compound; symmetry; method; remark; energy of mixing from MnPtSn and MnIrSn in the F-43m structure [meV/atom]
Mn2IrPtSn2; P-4m2, tetragonal; optB88-vdW; doubtful: it includes the strain energy of another functional's geometry; 1.241